Formula  Symmetry  Functional  Remark  Energy of formation [eV per atom]  measured
SmCr₉Ga₄C  I4/mcm, no. 140  DFT (PBE)  -  0.0  -
Pb₂ZrSnO₆  Amm2, no. 38  SevenNet-l3i5 (machine-learned potential)  -  -1.9  -
LaTaO4  P-4m2  r2SCAN meta-GGA  doubtful: it includes the strain energy of another functional's geometry  -3.2  -
LiBiTe₂  R3m, no. 160  LAK  doubtful: it includes the strain energy of another functional's geometry  -0.4  -
Ga₃AsSb₂  P3m1, no. 156  PET-OMAD-S (machine-learned potential)  -  -0.2  -
K₂Fe₃O₄  C2/c, no. 15  PBE+U  -  -1.5  -
wurtzite CuI  P63mc  DFT-LDA  doubtful: it includes the strain energy of another functional's geometry  -0.3  CuI (marshite, F-43m): formation enthalpy -67.8 kJ/mol (298 K)
PTaO₄  Cmmm, no. 65  MACE-MPA-0 (machine-learned potential)  -  -2.0  -